Simulation summary

When substitutional Na on the Al site (Na$_\text{Al}$) in cubic ordered In$_{0.25}$Al$_{0.75}$As (P-43m) (an ordered alloy) is calculated with DD-RSH-CAM (remark: this charge state isn't settled), the nearest-neighbor Na-Al distance (charge state +4) is 2.70 Å, the displacement of Na from the lattice site in charge state +4 is 2.51 Å, the nearest-neighbor Na-As distance (charge state +1) is 2.79 Å and the displacement of Na from the lattice site in charge state +1 is 0.08 Å.